Simulation summary

Crystal & Space group & Method & Result \\
\hline
VSnO3F & No. 12 & r2SCAN+rVV10 & maximum local magnetic moment 1.50 Bohr magnetons; saturation magnetic polarisation Js 0.00 T; energetic preference for ferromagnetism over the lowest-lying alternative ordering -11 meV per magnetic atom \\
Na3AgPd2Te4 & Cm & r2SCAN & calculated minimum vertical gap between the valence and conduction bands 0.94 eV \\